Computed values

DFT (PBEsol) run on Hf3NbC2N2 [Cmmm] finished: elastic Debye temperature = 581.6 K
r2SCAN meta-GGA run on ZrTi2AgN [P4/mmm], +1% uniaxial strain along [110] finished: volume = 15 Å³/atom
r2SCAN meta-GGA run on ZrTa2C [C2/m] finished: volume = 16 Å³/atom
HSE06 hybrid DFT run on Cs2NaCdF6 [Fm-3m] finished: formation energy = -2.3 eV/atom